{"formula": "bare amorphous Al2O3", "case": "reaction Al* + HfCl4(g) → [1 Hf in Al's place, with 1 Cl adsorbed]* + AlCl3(g) at a top Al atom (originally bonded to 3 O), 1.11 nm² cell", "xc": "HSE06-D3(BJ)//r2SCAN+rVV10", "remark": "not checked against measurements; one patch of a glass that a learned potential made", "reaction energy for the conversion step [eV]": -0.18}
{"formula": "gaseous RuHCl", "case": "name: chlorohydridoruthenium", "xc": "r2SCAN-D4//ωB97X-D3(BJ)", "remark": "not checked against measurements", "E(neutral) − E(anion) at the anion's equilibrium geometry [eV]": 2.20}
{"formula": "amorphous In-Ga-Zn oxide (In:Ga:Zn = 2:2:1)", "case": "O atom (bonded to 1 In, 1 Ga and 1 Zn at 1.83 to 2.09 Å), defect-free, quenched sample 3", "xc": "HSE06 on r2SCAN geometries", "remark": "such values missed their lab check; a learned potential made the glass", "¹⁷O quadrupolar coupling constant C_Q [MHz]": 5.96}
{"formula": "Ru", "sg": "P63/mmc", "case": "solute Si on the (0001) surface, unreconstructed, with the A step (close-packed, with a square microfacet), on the vicinal (01-19) surface with terraces 10.5 Å wide on average, between A and B steps in turn, one Si per 8.1 Å of step, relative to Si in place of a top-layer Ru atom in the terrace's middle", "xc": "RPBE on rescaled PBEsol geometries", "remark": "not checked against measurements", "site energy of the solute embedded in the step edge in place of one ruthenium atom [eV]": -0.35, "E_site (solute replacing top-layer Ru at the step foot) [eV]": 0.41, "site energy as a step-attached adatom (extra Ru atom referenced to the bulk) [eV]": -0.30, "relative energy of the adatom-on-terrace configuration (additional Ru atom taken at the bulk energy per atom) [eV]": 0.75}
{"formula": "elementary step Al(CH3)F2* → Al(CH3)F* + F* at the Al/Ir-terminated (110) surface of IrAl", "xc": "rev-vdW-DF2", "remark": "this method missed its lab check", "activation barrier relative to the adsorbed reactant [eV]": 0.71, "energy of the activated complex relative to the reactant in the gas phase [eV]": -1.32}
{"formula": "H2O2-induced oxidation in water of the Si–Ge linkage in a Si(GeH3)3–GeH3 cluster representing SiGe", "case": "with 3 extra water molecules treated explicitly, 1 mol L⁻¹ etchant, oxidation via a multistep mechanism", "xc": "r2SCAN-D4/SMD//B3LYP-D4", "remark": "this method missed its lab check", "G(reactant complex) − G(separated reactants) at 25 °C [kJ mol⁻¹]": 29.5, "Gibbs activation energy ΔG‡ of TS1 measured from the separate reactants (2 H transfers with formation of the Si-O bond, 25 °C) [kJ mol⁻¹]": 92.6, "relative Gibbs energy of the intermediate adduct (25 °C, separated reactants taken as zero) [kJ mol⁻¹]": 93.2, "ΔG(TS2) vs. separated reactants (Ge–O forming, Si–Ge and O–O breaking, 25 °C) [kJ mol⁻¹]": 101.3, "G(product complex) − G(separated reactants) at 25 °C [kJ mol⁻¹]": -372.0}
{"formula": "amorphous 1:1:4 indium-gallium-zinc oxide", "case": "Zn atom (neighbours O at 1.91, 1.94 and 1.97 Å; H at 1.67 Å; nearest metal Zn at 2.82 Å; 1.67 Å from the defect) at an O vacancy holding two H (charge +2; as one H on metal and a hydroxyl; the missing O was bonded to 1 In and 3 Zn; nearest metals Zn at 1.9 Å, Zn at 2.0 Å, Zn at 2.4 Å, In at 2.6 Å and Ga at 3.1 Å)", "xc": "LAK ΔSCF on r2SCAN geometries", "remark": "not checked against measurements; a learned potential made the glass; without the cell's charged background, about 0.2 eV higher per unit of positive charge", "Zn 2p binding energy relative to the average for zinc in the defect-free film [eV]": 0.13}
{"formula": "an isolated pair of neutral O and Kr atoms", "case": "lowest electronic state found, positive if the Kr end is positive", "xc": "scalar-relativistic r2SCAN", "μ at 2.8 Å separation [D]": 0.41}
{"formula": "4H-SiC", "sg": "P6_3mc", "case": "Mo_i, polytype 4H, charge state 0, directional avg.", "xc": "PBEsol (partly with r2SCAN force constants) + T-matrix and Boltzmann transport", "remark": "the same calculation in r2SCAN missed its lab check; from a small supercell, whose images affect the defect strongly; the force constants are rough", "defect concentration for a 10% reduction in lattice thermal conductivity at 300 K [cm⁻³]": 2.4e+18, "defect concentration for a 50% reduction in lattice thermal conductivity at 300 K [cm⁻³]": 3.5e+19}
{"formula": "germanium (space group Fd-3m) substitutionally doped with nitrogen to 2.0×10²⁰ atoms/cm³ (0.463 atomic percent)", "case": "neutral dopants on a regular lattice, r2SCAN cell of the dopant-free crystal, SOC off, L valley used for the CBM", "xc": "DFT (r2SCAN)", "remark": "not checked against measurements", "doping-induced shift of the lowest level of the split conduction band edge [eV]": -0.497, "unfolded spectral weight of the lowest component of the split conduction band minimum [%]": 10, "shift with doping of the next-to-lowest level of the split conduction band minimum (CBM) [eV]": -0.014, "Bloch spectral weight of the next-to-lowest level of the split CB edge [%]": 73, "doping-induced shift of the third-lowest CBM sublevel [eV]": 0.226, "spectral weight of the third-lowest level into which the conduction band edge splits [%]": 14}
{"formula": "CHC adsorbed on Si-terminated hexagonal MoSi2(10-11)", "xc": "optB88-vdW//rev-vdW-DF2", "remark": "the same calculation in rev-vdW-DF2 missed its lab check", "formation energy w.r.t. CH4(g) + H2(g) [eV]": 2.29}
{"formula": "monoclinic (P21/c) HfO2 with Al on 6.25% and Si on 3.12% of cation sites and compensating vacancies on 1.56% of O sites", "case": "zero pressure, one Hf29Al2SiO63 SQS", "xc": "hybrid DFT (HSE06)", "remark": "not checked against measurements", "computed band gap (counting any defect levels) [eV]": 5.77}
{"formula": "amorphous TiO2 with 4.1 OH per nm²", "case": "bis(dimethylamino)dimethylsilane adsorbed, 1.46 nm² cell, gas at 10 Pa", "xc": "transition-state theory on optB88-vdW//r2SCAN+rVV10", "remark": "not checked against measurements; one patch of a glass that a learned potential made", "log10 of the equilibrium fractional coverage by the intact molecule at 250 °C, ignoring reactions": -4.3}
{"formula": "OH-terminated amorphous SiO2 (4.1 OH nm⁻²)", "case": "reaction O-H* + Hf(NMe2)4 → O-Hf(NMe2)3* + HNMe2 (Hf(NMe2)4 = tetrakis(dimethylamido)hafnium) at a full inhibitor layer of tris(dimethylamino)(methyl)silane (bound by SiMe(NMe2)3 + H* → SiC5H15N2* + C2H7N; 1.4 per nm²), less one molecule per cell,, 10 Pa gas pressure, 1.45 nm² cell", "xc": "transition-state theory on r2SCAN+rVV10", "remark": "not checked against measurements; an upper limit; one patch of a glass that a learned potential made; other bonds change too; the slab has a lower form; with estimated vibrations", "Arrhenius activation energy for product desorption into the gas phase at 250 °C [eV]": 0.65, "log10 of the product desorption prefactor in s⁻¹ (250 °C)": 16.8, "log10 of the rate coefficient for desorption of the gaseous product in s⁻¹ at 250 °C": 10.6}
{"formula": "the gas-phase dissociative electron attachment e⁻ + SbBr → Sb + Br⁻", "xc": "ωB97M-V//ωB97X-D3(BJ)", "remark": "not checked against measurements", "thermochemical onset at 0 K [eV]": -0.65}
{"formula": "the gas-phase dissociation H2NCH2CH2NH2⁺ → CH2NH2⁺ + CH2NH2", "case": "parent molecule: ethylenediamine", "xc": "ωB97M-V//ωB97X-D3(BJ)", "remark": "not checked against measurements", "0 K dissociation energy [eV]": 1.36}